Boltzmann equation in PET-MAD, on a structure that the potential relaxed and DFT didn't gives CsTlZnSiTe4 (C2/c) (temperature: 300) a Tr(κ_L)/3 at 300 K (BTE, ML interatomic potential) of 0.22 W/mK, a maximum directional lattice thermal conductivity κ_lat at T = 300 K (BTE with MLIP force constants) of 0.25 W/mK, a phonon thermal conductivity κ_ph in the direction where it is lowest, from the Boltzmann equation with an ML potential at 300 K of 0.18 W/mK, an anisotropy factor κ_lat(max)/κ_lat(min) at T = 300 K from the BTE with MLIP force constants of 1.36, an isotropic average of κ_l at 300 K in the absence of isotopic disorder (MLFF-based Boltzmann transport calculation) of 0.22 W/mK and a mean frequency-normalised phonon linewidth at 300 K from MLIP-based Boltzmann transport of 5.61 %.
Boltzmann equation in PET-MAD, on a structure that the potential relaxed and DFT didn't gives CuCdGe3As5 (P1, #1) (temperature: 300) a Tr(κ_L)/3 at 300 K (BTE, ML interatomic potential) of 7.79 W/mK, a maximum directional lattice thermal conductivity κ_lat at T = 300 K (BTE with MLIP force constants) of 8.01 W/mK, a phonon thermal conductivity κ_ph in the direction where it is lowest, from the Boltzmann equation with an ML potential at 300 K of 7.41 W/mK, an anisotropy factor κ_lat(max)/κ_lat(min) at T = 300 K from the BTE with MLIP force constants of 1.08, an isotropic average of κ_l at 300 K in the absence of isotopic disorder (MLFF-based Boltzmann transport calculation) of 7.89 W/mK and a mean frequency-normalised phonon linewidth at 300 K from MLIP-based Boltzmann transport of 1.06 %.
Boltzmann equation in PET-MAD, on a structure that the potential relaxed and DFT didn't predicts that α-Al2O3 (R-3c, #167) (temperature: 300, grain: 20) has a Tr(κ_L)/3 at 300 K (BTE, ML interatomic potential) of 31.32 W/mK, a maximum directional lattice thermal conductivity κ_lat at T = 300 K (BTE with MLIP force constants) of 34.01 W/mK, a phonon thermal conductivity κ_ph in the direction where it is lowest, from the Boltzmann equation with an ML potential at 300 K of 29.97 W/mK, an anisotropy factor κ_lat(max)/κ_lat(min) at T = 300 K from the BTE with MLIP force constants of 1.13, an isotropic average of κ_l at 300 K in the absence of isotopic disorder (MLFF-based Boltzmann transport calculation) of 31.36 W/mK and a mean frequency-normalised phonon linewidth at 300 K from MLIP-based Boltzmann transport of 0.84 %. As measured, it has a thermal conductivity of 40 W/(m K) (sapphire, 300 K).
Boltzmann equation in PET-MAD, on a structure that the potential relaxed and DFT didn't gives ZnInGaAl2As4Se (R3m, #160) (temperature: 300) a Tr(κ_L)/3 at 300 K (BTE, ML interatomic potential) of 13.82 W/mK, a maximum directional lattice thermal conductivity κ_lat at T = 300 K (BTE with MLIP force constants) of 16.51 W/mK, a phonon thermal conductivity κ_ph in the direction where it is lowest, from the Boltzmann equation with an ML potential at 300 K of 8.46 W/mK, an anisotropy factor κ_lat(max)/κ_lat(min) at T = 300 K from the BTE with MLIP force constants of 1.95, an isotropic average of κ_l at 300 K in the absence of isotopic disorder (MLFF-based Boltzmann transport calculation) of 14.02 W/mK and a mean frequency-normalised phonon linewidth at 300 K from MLIP-based Boltzmann transport of 0.80 %.
Boltzmann equation in PET-MAD, on a structure that the potential relaxed and DFT didn't gives LiIn3AlP3TeS (Imm2, #44) (temperature: 300) a Tr(κ_L)/3 at 300 K (BTE, ML interatomic potential) of 12.97 W/mK, a maximum directional lattice thermal conductivity κ_lat at T = 300 K (BTE with MLIP force constants) of 19.17 W/mK, a phonon thermal conductivity κ_ph in the direction where it is lowest, from the Boltzmann equation with an ML potential at 300 K of 3.71 W/mK, an anisotropy factor κ_lat(max)/κ_lat(min) at T = 300 K from the BTE with MLIP force constants of 5.17, an isotropic average of κ_l at 300 K in the absence of isotopic disorder (MLFF-based Boltzmann transport calculation) of 13.44 W/mK and a mean frequency-normalised phonon linewidth at 300 K from MLIP-based Boltzmann transport of 0.56 %.
Boltzmann equation in PET-MAD, on a structure that the potential relaxed and DFT didn't predicts that PtHf2O6 (P42/mnm) (temperature: 300) has a Tr(κ_L)/3 at 300 K (BTE, ML interatomic potential) of 17.40 W/mK, a maximum directional lattice thermal conductivity κ_lat at T = 300 K (BTE with MLIP force constants) of 18.17 W/mK, a phonon thermal conductivity κ_ph in the direction where it is lowest, from the Boltzmann equation with an ML potential at 300 K of 17.02 W/mK, an anisotropy factor κ_lat(max)/κ_lat(min) at T = 300 K from the BTE with MLIP force constants of 1.07, an isotropic average of κ_l at 300 K in the absence of isotopic disorder (MLFF-based Boltzmann transport calculation) of 17.50 W/mK and a mean frequency-normalised phonon linewidth at 300 K from MLIP-based Boltzmann transport of 1.18 %.
Boltzmann equation in PET-MAD, on a structure that the potential relaxed and DFT didn't predicts that Na3VO4 (Pmn21, #31) (temperature: 300) has a Tr(κ_L)/3 at 300 K (BTE, ML interatomic potential) of 3.28 W/mK, a maximum directional lattice thermal conductivity κ_lat at T = 300 K (BTE with MLIP force constants) of 3.77 W/mK, a phonon thermal conductivity κ_ph in the direction where it is lowest, from the Boltzmann equation with an ML potential at 300 K of 2.61 W/mK, an anisotropy factor κ_lat(max)/κ_lat(min) at T = 300 K from the BTE with MLIP force constants of 1.44, an isotropic average of κ_l at 300 K in the absence of isotopic disorder (MLFF-based Boltzmann transport calculation) of 3.29 W/mK and a mean frequency-normalised phonon linewidth at 300 K from MLIP-based Boltzmann transport of 4.18 %.
Boltzmann equation in PET-OMat, on a structure that the potential relaxed and DFT didn't gives Gd3ScO6 (Ia-3, #206) (temperature: 300) a Tr(κ_L)/3 at 300 K (BTE, ML interatomic potential) of 5.12 W/mK, a maximum directional lattice thermal conductivity κ_lat at T = 300 K (BTE with MLIP force constants) of 5.12 W/mK, a phonon thermal conductivity κ_ph in the direction where it is lowest, from the Boltzmann equation with an ML potential at 300 K of 5.12 W/mK, an anisotropy factor κ_lat(max)/κ_lat(min) at T = 300 K from the BTE with MLIP force constants of 1.00, an isotropic average of κ_l at 300 K in the absence of isotopic disorder (MLFF-based Boltzmann transport calculation) of 5.13 W/mK and a mean frequency-normalised phonon linewidth at 300 K from MLIP-based Boltzmann transport of 2.94 %.
Boltzmann equation in PET-MAD, on a structure that the potential relaxed and DFT didn't gives Cd4Sb3As2P3 (P21, #4) (temperature: 300) a Tr(κ_L)/3 at 300 K (BTE, ML interatomic potential) of 2.42 W/mK, a maximum directional lattice thermal conductivity κ_lat at T = 300 K (BTE with MLIP force constants) of 2.51 W/mK, a phonon thermal conductivity κ_ph in the direction where it is lowest, from the Boltzmann equation with an ML potential at 300 K of 2.29 W/mK, an anisotropy factor κ_lat(max)/κ_lat(min) at T = 300 K from the BTE with MLIP force constants of 1.10, an isotropic average of κ_l at 300 K in the absence of isotopic disorder (MLFF-based Boltzmann transport calculation) of 2.44 W/mK and a mean frequency-normalised phonon linewidth at 300 K from MLIP-based Boltzmann transport of 1.61 %.
Boltzmann equation in PET-MAD, on a structure that the potential relaxed and DFT didn't predicts that Tl2Ga2Si3O10 (Fdd2, #43) (temperature: 300) has a Tr(κ_L)/3 at 300 K (BTE, ML interatomic potential) of 0.66 W/mK, a maximum directional lattice thermal conductivity κ_lat at T = 300 K (BTE with MLIP force constants) of 0.84 W/mK, a phonon thermal conductivity κ_ph in the direction where it is lowest, from the Boltzmann equation with an ML potential at 300 K of 0.44 W/mK, an anisotropy factor κ_lat(max)/κ_lat(min) at T = 300 K from the BTE with MLIP force constants of 1.88, an isotropic average of κ_l at 300 K in the absence of isotopic disorder (MLFF-based Boltzmann transport calculation) of 0.66 W/mK and a mean frequency-normalised phonon linewidth at 300 K from MLIP-based Boltzmann transport of 6.87 %.
Boltzmann equation in PET-MAD, on a structure that the potential relaxed and DFT didn't predicts that RbHgAlTe3 (C2/c, #15) (temperature: 300) has a Tr(κ_L)/3 at 300 K (BTE, ML interatomic potential) of 0.35 W/mK, a maximum directional lattice thermal conductivity κ_lat at T = 300 K (BTE with MLIP force constants) of 0.50 W/mK, a phonon thermal conductivity κ_ph in the direction where it is lowest, from the Boltzmann equation with an ML potential at 300 K of 0.26 W/mK, an anisotropy factor κ_lat(max)/κ_lat(min) at T = 300 K from the BTE with MLIP force constants of 1.93, an isotropic average of κ_l at 300 K in the absence of isotopic disorder (MLFF-based Boltzmann transport calculation) of 0.35 W/mK and a mean frequency-normalised phonon linewidth at 300 K from MLIP-based Boltzmann transport of 3.60 %.
Boltzmann equation in PET-MAD, on a structure that the potential relaxed and DFT didn't gives Zn2Pt3O8 (P4332, #212) (temperature: 300) a Tr(κ_L)/3 at 300 K (BTE, ML interatomic potential) of 14.47 W/mK, a maximum directional lattice thermal conductivity κ_lat at T = 300 K (BTE with MLIP force constants) of 14.47 W/mK, a phonon thermal conductivity κ_ph in the direction where it is lowest, from the Boltzmann equation with an ML potential at 300 K of 14.47 W/mK, an anisotropy factor κ_lat(max)/κ_lat(min) at T = 300 K from the BTE with MLIP force constants of 1.00, an isotropic average of κ_l at 300 K in the absence of isotopic disorder (MLFF-based Boltzmann transport calculation) of 14.61 W/mK and a mean frequency-normalised phonon linewidth at 300 K from MLIP-based Boltzmann transport of 0.74 %.
Boltzmann equation in PET-MAD, on a structure that the potential relaxed and DFT didn't gives CdIn2SnP4 (I-4, #82) (temperature: 300) a Tr(κ_L)/3 at 300 K (BTE, ML interatomic potential) of 26.14 W/mK, a maximum directional lattice thermal conductivity κ_lat at T = 300 K (BTE with MLIP force constants) of 26.64 W/mK, a phonon thermal conductivity κ_ph in the direction where it is lowest, from the Boltzmann equation with an ML potential at 300 K of 25.14 W/mK, an anisotropy factor κ_lat(max)/κ_lat(min) at T = 300 K from the BTE with MLIP force constants of 1.06, an isotropic average of κ_l at 300 K in the absence of isotopic disorder (MLFF-based Boltzmann transport calculation) of 27.35 W/mK and a mean frequency-normalised phonon linewidth at 300 K from MLIP-based Boltzmann transport of 0.38 %.
Boltzmann equation in PET-MAD, on a structure that the potential relaxed and DFT didn't gives La2ZrS5 (Pnma, #62) (temperature: 300) a Tr(κ_L)/3 at 300 K (BTE, ML interatomic potential) of 1.95 W/mK, a maximum directional lattice thermal conductivity κ_lat at T = 300 K (BTE with MLIP force constants) of 2.55 W/mK, a phonon thermal conductivity κ_ph in the direction where it is lowest, from the Boltzmann equation with an ML potential at 300 K of 1.42 W/mK, an anisotropy factor κ_lat(max)/κ_lat(min) at T = 300 K from the BTE with MLIP force constants of 1.80, an isotropic average of κ_l at 300 K in the absence of isotopic disorder (MLFF-based Boltzmann transport calculation) of 1.96 W/mK and a mean frequency-normalised phonon linewidth at 300 K from MLIP-based Boltzmann transport of 2.10 %.
Boltzmann equation in PET-MAD, on a structure that the potential relaxed and DFT didn't gives Ag3Cd3Ga11Te20 (R3, #146) (temperature: 300) a Tr(κ_L)/3 at 300 K (BTE, ML interatomic potential) of 0.74 W/mK, a maximum directional lattice thermal conductivity κ_lat at T = 300 K (BTE with MLIP force constants) of 0.84 W/mK, a phonon thermal conductivity κ_ph in the direction where it is lowest, from the Boltzmann equation with an ML potential at 300 K of 0.69 W/mK, an anisotropy factor κ_lat(max)/κ_lat(min) at T = 300 K from the BTE with MLIP force constants of 1.22, an isotropic average of κ_l at 300 K in the absence of isotopic disorder (MLFF-based Boltzmann transport calculation) of 0.74 W/mK and a mean frequency-normalised phonon linewidth at 300 K from MLIP-based Boltzmann transport of 3.15 %.
Boltzmann equation in PET-MAD, on a structure that the potential relaxed and DFT didn't gives ZnGa4P4S (R3m, #160) (temperature: 300, grain: 20) a Tr(κ_L)/3 at 300 K (BTE, ML interatomic potential) of 32.90 W/mK, a maximum directional lattice thermal conductivity κ_lat at T = 300 K (BTE with MLIP force constants) of 34.30 W/mK, a phonon thermal conductivity κ_ph in the direction where it is lowest, from the Boltzmann equation with an ML potential at 300 K of 30.11 W/mK, an anisotropy factor κ_lat(max)/κ_lat(min) at T = 300 K from the BTE with MLIP force constants of 1.14, an isotropic average of κ_l at 300 K in the absence of isotopic disorder (MLFF-based Boltzmann transport calculation) of 34.45 W/mK and a mean frequency-normalised phonon linewidth at 300 K from MLIP-based Boltzmann transport of 0.82 %.